crystal; space group; theory; remark; ZrSnS₄–HfSnS₄ mixing energy (P3m1 endmembers as reference) [meV per atom]
HfZrSn2S8; Cm; HISS; doubtful: it includes the strain energy of another functional's geometry; 0.142